Simulation summary

Mn2Fe3Ga3 [Pmmm] was studied in MACE-MPA-0 (machine-learned potential), where its bulk modulus B0 equals 122 GPa.

Within DFT (PBEsol), Zn3IrHf4 [#47] is found to have a Debye temperature from elastic constants of 226.2 K.

Within DFT (r2SCAN), Ga2AuCuLa [#119] is found to have a density of states within about 0.2 eV of the Fermi energy of 0.540 states/eV per atom.

SrPdF6 [R-3m] was studied in DFT (LDA) (remark: doubtful: it includes the strain energy of another functional's geometry), where its formation energy equals -2.5 eV per atom.